How well do first-principles methods describe CdI2-type FeI2?

### Cohesive energy
| source | value | notes |
|---|---|---|
| PBE | 2.61 eV/atom | calculated |
| r²SCAN | 2.72 eV/atom | calculated |
| r2SCAN+rVV10 | 2.92 eV/atom | calculated |
| experiment | 2.47 eV per atom | heats of formation |

### Formation energy
| source | value | notes |
|---|---|---|
| r²SCAN | -0.325 eV/atom | calculated |
| LDA | 0.042 eV/atom | calculated |
| HSEsol | -0.594 eV/atom | calculated |
| PBE0 | -0.653 eV/atom | calculated |
| PBE | -0.095 eV/atom | calculated |
| r2SCAN, corrected for spin-orbit coupling | -0.26 eV/atom | calculated |
| rev-vdW-DF2 | -0.363 eV/atom | calculated |
| r2SCAN0 | -0.845 eV/atom | calculated |
| vdW-DF | -0.517 eV/atom | calculated |
| PBE+U | -0.402 eV/atom | calculated |
| HSE06 | -0.643 eV/atom | calculated |
| vdW-DF3-opt2 | -0.075 eV/atom | calculated |
| PBEsol | -0.039 eV/atom | calculated |
| r2SCAN+U+rVV10 | -0.431 eV/atom | calculated |
| experiment | -113 kJ/mol, or -0.3904 eV/atom | formation enthalpy, 298 K |
| experiment | -24.2 kcal/mol, or -0.35 eV/atom | formation enthalpy, 298 K |
| experiment | -104.6 kJ/mol, or -0.36137 eV/atom | formation enthalpy, single crystal, 298.15 K, decomposition equilibrium |

### Lattice constant a
| source | value | notes |
|---|---|---|
| r2SCAN0 | 4.084 Å | calculated |
| r2SCAN+rVV10 | 4.001 Å | calculated |
| PBEsol | 3.902 Å | calculated |
| r²SCAN | 4.069 Å | calculated |
| optB88-vdW | 4.007 Å | calculated |
| HSE06 | 4.083 Å | calculated |
| PBE0 | 4.082 Å | calculated |
| BEEF-vdW | 4.129 Å | calculated |
| rev-vdW-DF2 | 3.96 Å | calculated |
| PBE | 4.021 Å | calculated |
| LDA | 3.765 Å | calculated |
| RPBE | 4.143 Å | calculated |
| rVV10 | 4.043 Å | calculated |
| r2SCAN+D4 | 4.039 Å | calculated |
| experiment | 4.048 Å | CdI2 type |
| experiment | 4.04 Å | CdI2 type |